formula & system & functional & remark & result \\
\hline
2H-phase MoS$_2$ (P63/mmc) with 4.17% Tc-for-Mo substitution (dopant concentration 7.7×10²⁰ cm⁻³) & bulk layered crystal, periodic array of neutral dopants, at the undoped r2SCAN+rVV10 lattice, a competing form, site symmetry -6m2 & r2SCAN+rVV10 & not checked against measurements & ΔE relative to the preferred form with site symmetry mm2 0.06 eV; average Tc nearest-neighbor distance 2.383 Å; off-centre displacement of technetium 0.00 Å; magnetic moment per impurity atom 0.67 Bohr magnetons \\
2H-phase MoS$_2$ (P63/mmc) with 4.17% Os-for-Mo substitution (dopant concentration 7.7×10²⁰ cm⁻³) & bulk layered crystal, periodic array of neutral dopants, at the undoped r2SCAN+rVV10 lattice, second-lowest competing form, site symmetry m & r2SCAN+rVV10 & not checked against measurements & ΔE relative to the preferred form with site symmetry mm2 0.34 eV; average Os nearest-neighbor distance 2.379 Å; smallest interatomic separation between Os and its nearest neighbors (NN) 2.368 Å; largest first-shell Os–neighbor separation 2.402 Å; off-centre displacement of osmium 0.11 Å \\